DFT results

transition-state theory on rev-vdW-DF2//r2SCAN+rVV10 gives the reaction MoO2Br* + H2 → MoHO2* + HBr on amorphous Si<sub>3</sub>N<sub>4</sub> surface with 4.3 NH<sub>2</sub> and 4.3 NH groups per nm² after MoO<sub>2</sub>Br<sub>2</sub> reacts with N-H* to form N-MoO<sub>2</sub>Br* and release HBr (1.16 nm² periodic slab, gas held at 10 Pa) (remark: not checked against measurements; its edge-sharing tetrahedra may be unusually reactive; one patch of a glass that a learned potential made; the adsorbed by-product has given its proton to another atom; the precursor's own reaction is doubtful; the slab has a lower form) a log k<sub>b</sub> (base 10, backward reaction, s⁻¹) at 250 °C of 8.2, an Arrhenius-form activation energy for release of the gaseous product from the surface at 250 °C of 0.59 eV and a log10 k in s⁻¹ for the product desorption step at 250 °C of 9.8.
transition-state theory on HSE06-D3(BJ)//r2SCAN+rVV10 gives the reaction O-H* + Hf(NMe2)4 → O-Hf(NMe2)3* + HNMe2 (Hf(NMe2)4 = tetrakis(dimethylamido)hafnium) at a full inhibitor layer of methanesulfonic acid (bound by MeSO3H + OH* → CH3SO3* + H2O; 4.2 per nm²) on a-HfO<sub>2</sub> (6.7 OH/nm²) (1.19 nm² periodic slab, gas held at 10 Pa) (remark: not checked against measurements; a surface atom is drawn up, over an unknown barrier; from a constrained structure, not a true saddle; one patch of a glass that a learned potential made; other bonds change too; the top may be a constrained point on the way into the layer; with estimated vibrations) a log k<sub>b</sub> (base 10, backward reaction, s⁻¹) at 250 °C of -2.7.